First-principles data

Crystal	System	Method	Calculated band gap [eV]
SnSb2S2Te2	sheet, +1% biaxial strain in its plane	HSE06@PBE	0.61